LaSiC6 (P6/mmm), orbitals: C La Si by r²SCAN+D4 => depth of a free layer's highest filled level below the vacuum's 3.34 eV, step in the vacuum level across a free layer 0.00 eV, calculated excess of a free layer's band gap over the crystal's 0.00 eV, net moment of a free layer 0 μB per nm², exfoliation energy 25.7 meV/Å²
3R-tantalum disulphide by optB88-vdW => depth of a free layer's highest filled level below the vacuum's 6.16 eV, step in the vacuum level across a free layer 0.00 eV, calculated excess of a free layer's band gap over the crystal's 0.00 eV, net moment of a free layer 0 μB per nm², exfoliation energy 25.8 meV/Å²
Ba₂Ac₆N₇ (R3̄m, no. 166) by DFT (r2SCAN) => depth of a free layer's highest filled level below the vacuum's 3.04 eV, step in the vacuum level across a free layer 0.00 eV, calculated excess of a free layer's band gap over the crystal's 0.00 eV, net moment of a free layer 0 μB per nm², exfoliation energy 33.5 meV/Å²